Calculated properties

r2SCAN+rVV10 predicts that the (101) face of alpha-SrTa2O6 has a surface energy of 1.28 J m-2. r2SCAN+rVV10 predicts that the (31-3) face of Mg2Ag5Zn5 in C2/m (remark: perhaps lowered by a distortion) has a surface energy of 1.05 J m-2. r2SCAN gives the (310) face of Y2CdGe2 in P4/mbm a surface energy of 1.13 J m-2. r2SCAN+rVV10 gives the (001) face of NaSi in C2/c a surface energy of 0.43 J m-2. r2SCAN gives the (21-30) surface of Cs2PdC2 in P-3m1 a surface energy of 0.30 J m-2. r2SCAN+rVV10 predicts that the (0001) face of 1T-TaS2 has a surface energy of 0.20 J m-2. r2SCAN predicts that the (20-1) face of Cu8Au2Si in C2/m has a surface energy of 1.38 J m-2. r2SCAN gives the (112) face of Ag2BeSiO4 in I-4 a surface energy of 0.89 J m-2.